First-principles data

At the r2SCAN level, Ga₂Al₂SbP₃ (space group Pm) (remark: doubtful: it includes the strain energy of another functional's geometry) shows a formation energy referenced to the R3m phases of GaAlSb₂ and GaAlP₂ of 52.11 meV/atom. According to PBEsol, Ga₂Al₂Sb₃P (space group Pm) has a formation energy referenced to the R3m phases of GaAlSb₂ and GaAlP₂ of 41.24 meV/atom.